Relaxed structures from a DFT study of these cases:
- Sn in place of one Si atom in the top plane of the Si/Ti-terminated C54-TiSi2(131) surface; axes a < b < c
- Sn in place of one Si atom 0.5 Å below the Si/Ti-terminated C54-TiSi2(131) surface; axes a < b < c
- Sn in place of one Si atom 2.8 Å below the Si/Ti-terminated C54-TiSi2(131) surface; axes a < b < c
- Sn in place of one Si atom 4.6 Å below the Si/Ti-terminated C54-TiSi2(131) surface; axes a < b < c

They can include metastable forms, forms that only their symmetry keeps from distorting, and reference structures, such as a clean host or a free molecule. Many lattices were held, and may come from another functional. Learned potentials proposed many of the starting structures, and made any amorphous part.

A slab (39 Si, 1 Sn and 20 Ti atoms), relaxed in rev-vdW-DF2 with the first 18 atoms held:
60
Lattice="8.3057 0 0 -4.139 8.8658 0 0 0 23.3" pbc="T T F"
Si -1.577 3.965 5.5
Si 1.216 3.954 5.54
Ti 3.972 3.96 5.52
Ti -2.25 8.393 5.52
Si 0.507 8.398 5.5
Si 3.299 8.387 5.54
Si 0.493 1.588 6.075
Si 3.285 1.577 6.115
Ti 6.042 1.582 6.095
Ti -0.18 6.015 6.095
Si 2.576 6.021 6.075
Si 5.368 6.01 6.115
Ti -0.194 3.316 7.821
Si 2.562 3.321 7.801
Si 5.355 3.31 7.841
Si -0.868 7.743 7.841
Ti 1.889 7.749 7.821
Si 4.646 7.754 7.801
Si 4.607 0.956 8.325
Si -1.613 5.39 8.323
Ti 1.865 0.94 8.363
Si 7.422 0.931 8.383
Si 1.199 5.364 8.386
Ti 3.948 5.373 8.362
Si 1.184 2.662 10.132
Ti 3.949 2.674 10.102
Si 6.709 2.667 10.093
Ti -2.272 7.106 10.106
Si 0.482 7.101 10.104
Si 3.269 7.097 10.129
Si 0.468 0.3 10.67
Si 3.254 0.296 10.687
Ti 6.006 0.293 10.676
Ti -0.213 4.728 10.682
Si 2.542 4.738 10.665
Si 5.337 4.731 10.679
Ti -0.202 2.022 12.434
Si 2.549 2.036 12.377
Si 5.336 2.006 12.434
Si 4.632 6.471 12.375
Si -0.89 6.443 12.462
Ti 1.878 6.46 12.451
Si -1.635 4.057 12.931
Si 1.208 4.053 13.046
Ti 3.927 4.096 12.957
Ti -2.289 8.531 12.997
Si 0.435 8.514 12.968
Si 3.271 8.508 12.996
Si 6.579 1.432 14.634
Ti -2.303 5.779 14.637
Si 0.351 5.846 14.606
Si 1.243 1.421 14.744
Ti 3.948 1.435 14.657
Si 3.297 5.792 14.734
Si 4.513 7.927 15.15
Ti -0.287 3.435 15.221
Si 2.508 3.508 15.248
Ti 1.832 7.873 15.197
Si 5.238 3.513 15.268
Sn -1.109 8.011 15.902

A slab (39 Si, 1 Sn and 20 Ti atoms), relaxed in rev-vdW-DF2 with the first 18 atoms held:
60
Lattice="8.3057 0 0 -4.139 8.8658 0 0 0 23.3" pbc="T T F"
Si -1.577 3.965 5.5
Si 1.216 3.954 5.54
Ti 3.972 3.96 5.52
Ti -2.25 8.393 5.52
Si 0.507 8.398 5.5
Si 3.299 8.387 5.54
Si 0.493 1.588 6.075
Si 3.285 1.577 6.115
Ti 6.042 1.582 6.095
Ti -0.18 6.015 6.095
Si 2.576 6.021 6.075
Si 5.368 6.01 6.115
Ti -0.194 3.316 7.821
Si 2.562 3.321 7.801
Si 5.355 3.31 7.841
Si -0.868 7.743 7.841
Ti 1.889 7.749 7.821
Si 4.646 7.754 7.801
Si 4.609 0.957 8.328
Si -1.613 5.389 8.318
Ti 1.864 0.939 8.371
Si 7.423 0.929 8.386
Si 1.2 5.365 8.38
Ti 3.946 5.374 8.362
Si 1.182 2.656 10.142
Ti 3.943 2.672 10.109
Si 6.707 2.661 10.097
Ti -2.274 7.111 10.093
Si 0.485 7.101 10.089
Si 3.271 7.092 10.137
Si 0.462 0.3 10.686
Si 3.25 0.297 10.697
Ti 6.014 0.288 10.685
Ti -0.211 4.723 10.672
Si 2.533 4.733 10.661
Si 5.337 4.736 10.668
Si 2.536 2.025 12.417
Si 5.334 2.006 12.438
Si -0.87 6.449 12.422
Ti 1.884 6.459 12.438
Si 4.637 6.48 12.363
Ti -0.212 2.02 12.467
Si -1.643 4.079 12.897
Ti 3.93 4.103 12.925
Si 0.45 8.509 12.935
Ti -2.291 8.514 13.003
Si 1.197 4.056 13.067
Si 3.325 8.484 13.122
Si 6.527 1.476 14.629
Ti -2.26 5.808 14.608
Ti 3.961 1.381 14.667
Si 3.286 5.821 14.695
Si 0.386 5.883 14.657
Sn 1.128 1.333 15.198
Ti -0.413 3.572 15.247
Ti 1.803 7.889 15.236
Si 5.198 3.54 15.272
Si 2.666 3.585 15.272
Si -0.938 7.918 15.264
Si 4.565 7.674 15.439

A slab (39 Si, 1 Sn and 20 Ti atoms), relaxed in rev-vdW-DF2 with the first 18 atoms held:
60
Lattice="8.3057 0 0 -4.139 8.8658 0 0 0 23.3" pbc="T T F"
Si -1.577 3.965 5.5
Si 1.216 3.954 5.54
Ti 3.972 3.96 5.52
Ti -2.25 8.393 5.52
Si 0.507 8.398 5.5
Si 3.299 8.387 5.54
Si 0.493 1.588 6.075
Si 3.285 1.577 6.115
Ti 6.042 1.582 6.095
Ti -0.18 6.015 6.095
Si 2.576 6.021 6.075
Si 5.368 6.01 6.115
Ti -0.194 3.316 7.821
Si 2.562 3.321 7.801
Si 5.355 3.31 7.841
Si -0.868 7.743 7.841
Ti 1.889 7.749 7.821
Si 4.646 7.754 7.801
Si 4.607 0.955 8.323
Si -1.616 5.392 8.329
Ti 1.867 0.942 8.378
Si 7.436 0.922 8.376
Si 1.197 5.364 8.386
Ti 3.948 5.369 8.37
Si 6.721 2.668 10.047
Si 1.182 2.669 10.142
Ti 3.923 2.691 10.074
Ti -2.273 7.114 10.112
Si 0.48 7.096 10.105
Si 3.281 7.081 10.133
Ti 6.032 0.245 10.637
Si 0.458 0.313 10.681
Si 3.259 0.31 10.715
Ti -0.219 4.736 10.695
Si 2.534 4.747 10.68
Si 5.333 4.735 10.714
Si 2.493 2.085 12.414
Si -0.924 6.469 12.433
Si 4.617 6.517 12.403
Ti -0.164 2.048 12.484
Sn 5.337 2.018 12.489
Ti 1.867 6.474 12.46
Si -1.536 4.173 13.002
Ti 3.875 4.198 13.029
Ti -2.313 8.561 13.002
Si 1.202 4.105 13.106
Si 0.378 8.418 13.071
Si 3.26 8.522 13.085
Ti -2.322 5.837 14.69
Si 0.327 5.897 14.709
Si 1.216 1.42 14.771
Ti 3.891 1.365 14.78
Si 3.268 5.89 14.766
Si 6.63 1.41 14.938
Ti -0.265 3.475 15.281
Si 2.507 3.515 15.299
Si 5.251 3.5 15.296
Ti 1.781 7.881 15.301
Si 4.595 7.947 15.284
Si -1.026 7.93 15.364

A slab (39 Si, 1 Sn and 20 Ti atoms), relaxed in rev-vdW-DF2 with the first 18 atoms held:
60
Lattice="8.3057 0 0 -4.139 8.8658 0 0 0 23.3" pbc="T T F"
Si -1.577 3.965 5.5
Si 1.216 3.954 5.54
Ti 3.972 3.96 5.52
Ti -2.25 8.393 5.52
Si 0.507 8.398 5.5
Si 3.299 8.387 5.54
Si 0.493 1.588 6.075
Si 3.285 1.577 6.115
Ti 6.042 1.582 6.095
Ti -0.18 6.015 6.095
Si 2.576 6.021 6.075
Si 5.368 6.01 6.115
Ti -0.194 3.316 7.821
Si 2.562 3.321 7.801
Si 5.355 3.31 7.841
Si -0.868 7.743 7.841
Ti 1.889 7.749 7.821
Si 4.646 7.754 7.801
Si 4.619 0.946 8.327
Si -1.601 5.412 8.298
Ti 3.919 5.386 8.329
Ti 1.871 0.935 8.389
Si 7.426 0.918 8.362
Si 1.193 5.364 8.397
Ti 3.902 2.611 10.092
Si 6.798 2.585 10.087
Si 0.476 7.101 10.109
Si 3.263 7.092 10.149
Ti -2.257 7.189 10.098
Si 1.186 2.644 10.152
Si 0.448 0.307 10.71
Si 3.262 0.298 10.732
Ti 6 0.286 10.715
Ti -0.17 4.716 10.727
Si 2.492 4.725 10.695
Sn 5.332 4.735 10.737
Si 2.539 2.063 12.413
Ti -0.212 2.036 12.48
Si 5.332 2.023 12.484
Si -0.903 6.449 12.492
Ti 1.851 6.473 12.478
Si 4.555 6.551 12.556
Si 0.426 8.52 12.989
Ti -2.302 8.561 13.001
Si -1.603 4.053 13.096
Si 1.206 4.071 13.125
Ti 3.9 4.113 13.097
Si 3.233 8.54 13.09
Ti 3.929 1.407 14.697
Si 6.574 1.453 14.746
Ti -2.304 5.832 14.727
Si 0.336 5.881 14.721
Si 1.215 1.408 14.759
Si 3.256 5.863 14.812
Ti -0.26 3.451 15.322
Si 2.496 3.495 15.334
Si -3.702 7.95 15.296
Ti 1.777 7.903 15.285
Si -0.998 7.965 15.315
Si 5.262 3.515 15.374
